alpha-Al2O3 [R-3c], interstitial Fe, neutral, 2 unpaired electrons, 1e20 defects/cm³, averaged over directions by r2SCAN + T-matrix and Boltzmann transport (remark: this method missed its lab check; leaves out scattering by the defect's spin or reorientation; may not be converged in the phonon mesh) => suppression of the phonon thermal conductivity at 300 K 34 %, defect-induced thermal resistivity at 300 K 13 m K/kW